First-principles data

## (110) Sr2OTe surface in Cmcm, no. 63, 16.2 Å film
r2SCAN+D3(BJ)-ATM results
EA: 2.3 eV

## Hf2ZrTiSe8 in C2/m, no. 12, two-dimensional structure, 1 layer
rVV10 results
EA: 5.4 eV

## ZrNi2In5 in C2/m, no. 12
PBEsol results
electronic density of states near the Fermi level (within about 0.4 eV): 0.370 states/eV per atom

## CaB2S4 in Cc, no. 9, neutral B-on-S antisite (site 2 of 4), 42-atom cell
HSE06 results
calculated largest eigenvalue gap in the neighborhood of the Fermi level: 1.715 eV
calculated occupied-unoccupied gap: 1.715 eV
net spin magnetic moment per cell: 1 Bohr magnetons

## BaOsF6 in R-3m, no. 166, Pb incorporated on the Ba sublattice, 1 in 4
PBEsol results
substitution energy: 5.3 eV

## Ca3Bi3As2PSe2S in P1
AM05 results
average electron effective mass: 2.24 m₀

## (11-20) ZrAuGa surface in P-6m2, no. 187, 8.7 Å film
optB88-vdW results
remark: doubtful: it includes the strain energy of another functional's geometry
γ_surf: 1.8 J m-2

## Hf3ZrS7Te in P3m1, As substituting for S (site 4 of 7), 1 in 28
rVV10 results
substitution energy: 2.8 eV

## anti-CdI2-type dititanium oxide in P-3m1, no. 164, Al incorporated on the Ti sublattice, 1 in 18
OFR2 results
electronic density of states near the Fermi level (within about 0.4 eV): 0.367 states/eV per atom

## TiFe2Ir in F-43m, no. 216
r²SCAN results
remark: doubtful
unit cell dimension a: 5.985 Å

## In2AlN2As in Imm2
r²SCAN results
volume per atom: 17 A^3/atom

## Ti3Sn in Pm-3m, Hf substituting for Sn, 1 in 8
r2SCAN-L results
remark: doubtful: it includes the strain energy of another functional's geometry
substitution energy: 1.3 eV

## rock salt tin monoselenide, Nb incorporated on the Sn sublattice, 6.25% Nb
LAK results
net spin magnetic moment per cell: 3 Bohr magnetons
maximum atom-resolved spin moment: 2.087 Bohr magnetons

## Hg2SiS4 in I-4, Al substituting for Hg (site 2 of 2), 1 in 10
HSE06 results
calculated largest eigenvalue gap in the neighborhood of the Fermi level: 2.193 eV
calculated occupied-unoccupied gap: 0.000 eV

## ThNiSi in I41md, (100) surface, 8.1 Å film
LDA results
remark: doubtful: it includes the strain energy of another functional's geometry
γ_surf: 1.9 J m-2

## Hf2Zn3Al3 in Pmmm, no. 47, Ni incorporated on the Zn sublattice (next to 4 Al, 4 Hf and 4 Zn), 1 in 12
HSE06 results
substitution energy: 0.1 eV